[DFT-r2SCAN] tetragonal BiPbCo2Zr2 [P-4m2, #115]: formation energy from the elements = -0.28 eV/atom
[PBEsol] Si: silicon with 1 C, 1 P and 1 H added, and 1 Si removed, in charge state +2, structure edbccf: energy difference ΔE with respect to the starting configuration = -2.35 eV
[DFT-HSE06] cubic VAu3Te4 [P-43m, #215]: computed band gap = 0.93 eV
[DFT-r2SCAN] orthorhombic InNa5O4 [Pmmn, #59]: volume = 15.2 Å^3/atom